We ran RPBE on titanium grain boundary diffusion in fcc rhodium at the Σ9 (221)[1-10] symmetric tilt GB (remark: the same calculation in r2SCAN missed its lab check) and found that its energy of substitutional Ti relative to the lowest-energy Ti configuration there is 0.00 eV, its energy difference between the substitutional Ti–vacancy pair on Rh sites and the most stable state of Ti there is 1.25 eV and its E(Ti interstitial or interstitialcy) − E(most stable Ti state there) is 1.69 eV.